1. tetragonal Ti2Mo3Si3(211) slab (I4/m, #87): DFT (r2SCAN) work function 4.28 eV